| formula | space group | case | functional | result |
|---|---|---|---|---|
| Ag2GeBr4 | #43 | - | r2SCAN+rVV10 | electron mass parallel to the c-axis 0.36 m_0; me* along a 0.46 m_0; electron effective mass me* along the b direction 0.50 m_0 |
| ScTiZn6 | #187 | - | r²SCAN | average volume per atom 15.2 Å³/atom |
| C20H24Mo2N2O8 | #2 | - | r2SCAN+rVV10 | conduction-band effective mass 3.30 m_0 |
| La3Pd4Zn7 | #12 | - | r²SCAN | ρλ along the worst axis 27.9 ×10⁻¹⁶ Ω m² |
| Ru-1212 (Sr2GdCu2RuO8) | #127 | - | r2SCAN+U | magnitude of CQ(Gd) 224 MHz; maximum gadolinium nuclear quadrupole resonance (NQR) frequency 113 MHz; electric field gradient (EFG) Vzz at copper nuclei -10.1 ×10²¹ V/m²; EFG asymmetry parameter η at the Cu site 0.00; magnitude of CQ(Cu) 53.6 MHz; maximum copper nuclear quadrupole resonance (NQR) frequency 26.8 MHz |
| KMgScCl6 | #163 | - | r2SCAN+rVV10 | magnitude of CQ(Mg) 0.100 MHz; maximum magnesium nuclear quadrupole resonance (NQR) frequency 0.030 MHz; electric field gradient (EFG) Vzz at scandium nuclei 0.014 ×10²¹ V/m²; EFG asymmetry parameter η at the Sc site 0.00; magnitude of CQ(Sc) 0.073 MHz; maximum scandium nuclear quadrupole resonance (NQR) frequency 0.016 MHz |
| CaAu4Al | Cmcm | - | r²SCAN | absorptive part of the interband relative permittivity at 0.5 eV 113; absorptive part of the interband relative permittivity at 0.75 eV 66; absorptive part of the interband relative permittivity at 1 eV 59; absorptive part of the interband relative permittivity at 1.25 eV 40; absorptive part of the interband relative permittivity at 1.5 eV 28; absorptive part of the interband relative permittivity at 2 eV 13 |
| MnPd9Bi2 | P4/mmm | - | r²SCAN | magnitude of CQ(Bi) 34.1 MHz; maximum bismuth nuclear quadrupole resonance (NQR) frequency 5.69 MHz |
| Rb3Nb6SBr17 | #15 | - | r2SCAN+rVV10 shifted to the HSE06 gap | theoretical energy difference ΔE (absorption onset minus band gap) 0.02 eV; E_onset (direct absorption, α = 10/μm) 0.88 eV; optical absorption coefficient for vertical transitions at a wavelength of 589 nm 2.6 per μm; theoretical maximum power conversion efficiency of a 0.5 μm thick solar cell from direct absorption 22.3 % |
| K2SnTeO6 | #146 | Mössbauer hyperfine parameters of 119Sn | r²SCAN | Sn isomer shift relative to CaSnO3 or SnO2 0.18 mm/s; QS(Sn) -0.36 mm/s; electric field gradient (EFG) Vzz at tin nuclei 4.37 ×10²¹ V/m²; EFG asymmetry parameter η at the Sn site 0.00 |
| Ni7Ir3 | #12 | - | r²SCAN | average atomic basin volume of nickel from Bader analysis 10.1 Å3; average atomic basin volume of iridium from Bader analysis 15.9 Å3 |
| Sb8S3 | #166 | - | r2SCAN+rVV10 | absorption cross section per unit volume of a small sphere in water from 400 to 700 nm 8.1 μm²/μm³; absorption cross section per unit volume of a small sphere in water from 700 to 1350 nm 2.6 μm²/μm³ |
| MgNi2RhB | P4/mmm | - | r²SCAN | K0 177 GPa |
| TaMo2Cr | F-43m | - | r²SCAN | shortest Mo–Mo distance 2.70 Å; minimum Ta–Cr interatomic distance 2.70 Å; minimum Ta–Mo interatomic distance 2.70 Å |
| ZrNi5Al2 | I4/mmm | - | r²SCAN | absorptive part of the interband relative permittivity at 3 eV 16; absorptive part of the interband relative permittivity at 5 eV 10 |
| cubic ThTaN3 | - | - | r²SCAN | band gap pressure coefficient -7.6 meV/GPa; theoretical derivative of the band gap with respect to ln V 1.97 eV; theoretical hydrostatic deformation potential of the lowest direct gap (dE/d ln V) 1.97 eV; modulus of hydrostatic compression 259 GPa |